Computed values

Compound, Theory, Valence offset (film less substrate) [eV], Conduction offset (film less substrate) [eV]
film of rhombohedral RbLaO2(10-14) on kesterite Cu2ZnSnS4(001), r2SCAN+rVV10 with HSE06 band edges, -1.66, 1.76